DFT results

formula & system & method & remark & initial-state In 1s binding energy relative to the average for indium in the defect-free film [eV] & initial-state ΔBE(In 1s) vs. the same atom without the defect [eV] \\
\hline
amorphous indium gallium zinc oxide with an atomic ratio of In:Ga:Zn = 2:1:1 & In atom (bonded to 6 O; 2.70 Å from the defect) at interstitial H (charge +1; as a hydroxyl; nearest metals In at 2.7 Å, In at 2.7 Å, In at 2.8 Å, In at 3.2 Å and Ga at 3.4 Å) & r2SCAN & not checked against measurements; a learned potential made the glass; without the cell's charged background, about 0.2 eV higher per unit of positive charge; with the core hole its sign may differ & 0.28 & 0.36 \\
amorphous In-Zn oxide (In:Zn = 2:1) & In atom (bonded to 5 O; to 6 O without the defect; 3.89 Å from the defect) at an O vacancy holding one H (charge +1; as H on metal; the missing O was bonded to 4 In; nearest metals In at 2.1 Å, In at 2.2 Å, In at 2.6 Å, In at 3.0 Å and In at 3.5 Å) & r2SCAN & not checked against measurements; a learned potential made the glass; without the cell's charged background, about 0.2 eV higher per unit of positive charge; with the core hole its sign may differ & -0.19 & 0.21 \\
melt-quenched amorphous InGaZnO$_{4}$ (quench rate 270 K/ps) & In atom (bonded to 6 O; 3.97 Å from the defect) at an O vacancy holding one H (charge -1; as H on metal; the missing O was bonded to 2 In and 2 Ga; nearest metals Ga at 1.8 Å, Ga at 2.3 Å, In at 2.5 Å, Zn at 3.4 Å and In at 3.5 Å) & r2SCAN & not checked against measurements; a learned potential made the glass; the structure isn't a minimum in HSE06; it may ionize in a larger cell; metals trap two of the electrons, and in HSE06 such forms are almost never as stable as charge +1; includes a lasting rearrangement of the glass; without the cell's charged background, about 0.2 eV higher per unit of positive charge; with the core hole its sign may differ & -0.25 & -0.06 \\
amorphous In-Ga-Zn oxide (In:Ga:Zn = 10:1:1) & In atom (bonded to 7 O; to 6 O without the defect; 3.90 Å from the defect) at an O vacancy holding one H (charge -1; as H on metal; the missing O was bonded to 3 In; nearest metals In at 2.1 Å, In at 2.2 Å, In at 2.4 Å, Ga at 2.9 Å and In at 3.5 Å) & r2SCAN & not checked against measurements; a learned potential made the glass; it may ionize in a larger cell; metals trap two of the electrons, and in HSE06 such forms are almost never as stable as charge +1; includes a lasting rearrangement of the glass; without the cell's charged background, about 0.2 eV higher per unit of positive charge; with the core hole its sign may differ & -0.13 & 0.05 \\